Computed values

## orthorhombic Hf0.5Zr0.5O2 sandwiched between W(001) electrodes with 6.0 additional O atoms/nm², Zr atom (bonded to 7 O at 2.05 to 2.49 Å; 2.3 Å from the defect's centre; 3.0 Å into the orthorhombic Hf0.5Zr0.5O2 from the electrode's outer plane that the polarization points towards) at an O vacancy (2.1 Å into the orthorhombic Hf0.5Zr0.5O2 from the electrode's outer plane that the polarization points towards) in a stack
PBEsol ΔSCF on r2SCAN geometries results
remark: atoms' shifts narrowly missed their lab check; one small model of the interface; the stack has a lower, rebuilt form; without the defect, a final state screened by an electron from the metal, up to 1 eV under the poorly screened one; a final state screened by an electron from the metal, up to 1 eV under the poorly screened one
Zr 3d core-level shift (CLS) referenced to the same atom in the defect-free cell: 0.21 eV
Zr 3d ΔBE, initial-state part (with defect minus without, same atom): 0.29 eV
final-state contribution to the Zr 3d core-level shift relative to the same atom without the defect: -0.08 eV

## 4H-silicon carbide (P63mc), Ca replacing C, 4H stacking, hexagonal C position, Q = +2, Ca relaxed off-centre, free-carrier scattering not included, orientation-averaged
r2SCAN + T-matrix and Boltzmann transport results
remark: this method missed its lab check on dopants that give free carriers; the defect's scattering is probably a little low; may not be converged in the phonon mesh; rough, as it's largely extrapolated to long waves; rough, as its electronic state depends on the k-points
phonon heat conductivity for 1 × 10²¹ defects per cubic centimeter at 300 K: 54.1 W m⁻¹ K⁻¹

## near-interface trivalent silicon (two N back bonds, one O back bond), Si4O5N2 on Si(001), 1.9 Å into the amorphous Si4O5N2 from interface 1, total charge 0, reaction: Si-H + H2S → Si-SH + H2
r2SCAN+rVV10 results
remark: one path at one site in one model; an end point may not be fully relaxed; the products have a lower arrangement; not checked against measurements
final-state energy EFS measured from the neutral passivated site and gas-phase H2S at infinite separation: -0.17 eV

## otherwise H-terminated Ge(001)-(2×1), reaction B2H6(g) → BH3* + BH3(g) (dissociative adsorption; one BH3 stays on the Ge atom) at the two atoms of one dimer (bare Ge and bare P), 2.56 nm² surface cell
r2SCAN+rVV10 results
remark: not checked against measurements
E_ads before reaction (negative = bound): -0.24 eV
reaction energy after desorption of the gaseous product, relative to the separated reactants: 1.28 eV
E_rxn at the most stable site found (separated products vs. separated reactants): 0.74 eV

## inverse spinel zinc orthostannate (P4122), Er replacing Sn, Δμi = 0 for all elements, relative to the elemental phases
rev-vdW-DF2 with HSE06 band edges results
remark: the guest's 4f shell is frozen; not checked against measurements
defect formation energy at mid-gap: -2.49 eV
ground-state defect charge for EF − EV = Eg/2: -1 e

## VSi2 (vanadium disilicide) (P6222), anti-site disordering, long-range order parameter S = 0.50 (S = 1 fully ordered, S = 0 fully random), ferromagnetic starting moments
PBEsol results
remark: the lattice partly rebuilt itself on relaxing; a cell changed shape, which a film might not allow
average magnitude of the atomic magnetic moments: 0.00 μ_B
maximum magnitude of the on-site magnetic moment: 0.21 μ_B

## GaN (gallium nitride), complex of Fe replacing Ga and Sn replacing Ga, charge +1, spin 5/2, about Cs symmetry, nucleus: Ga with 4 N at 1.92 to 1.97 Å, 3.23 Å from the atom with the most spin, mean of 2 alike
DD-PBE0 on HSE06 geometries results
spin-up minus spin-down electron count in the atom's Voronoi cell: 0.011 electrons

## initially bare α-Al2O3(0001), after replacing 7.3 O per nm² by S, reaction O(surface) + H2S(g) → S(surface) + H2O(g), 1.37 nm² surface cell
HSE06//r2SCAN+rVV10 results
remark: not checked against measurements; a rebuilt layer, which a real surface needn't reach
ΔEr averaged over coverage from 0 to this value: 0.56 eV
average ΔE of reaction over the coverage range from 5.1 per nm² to the present coverage: 0.60 eV